Simulation summary

Formula & Space group & Functional & Mean atomic volume [Å³ per atom] \\
\hline
Sn4STe7 & Pm & rev-vdW-DF2 & 32 \\